First-principles data

According to HSE06-D3(BJ)//r²SCAN+rVV10, the reaction O-H* + MoO2Cl2 → O-MoO2Cl* + HCl (first ligand exchange) on hydroxylated monoclinic ZrO2(-111) surface bearing 2.3 terminal OH, 2.3 bridging OH and 2.3 H2O per nm² (1.33 nm² supercell) (remark: r2SCAN+rVV10 missed its lab check on barriers; other bonds change too; the saddle covers only part of the step; the saddle may be that of another motion) has an activation barrier (from the adsorbed state) of 0.69 eV, a transition-state energy (relative to the separated reactants) of -1.57 eV, a reverse barrier (from an intermediate) of 0.92 eV and an overall barrier (largest rise from any state to a later one, desorption included) of 0.99 eV.